Calculated properties

Task: estimate the PBEsol result for Mg1 Se3 Zn2 in I-4m2.
Answer: elastic Debye temperature θD 258.2 K

Q: What does PBEsol give for Hg2 La1 in P6/mmm?
A: The elastic Debye temperature θD is 176.3 K.